Simulation summary

Task: estimate the rev-vdW-DF2 result for the BH₃ adsorbate on Rh(211) precovered with acetylacetonate (acac) at an areal density of 1.7 nm⁻² (1.78 nm² cell, acac: acetylacetonate).
Answer: nearest surface Rh distance from adsorbate B 2.10 Å, nearest surface Rh distance from adsorbate H 1.82 Å and B–H bond length in the adsorbate 1.31 Å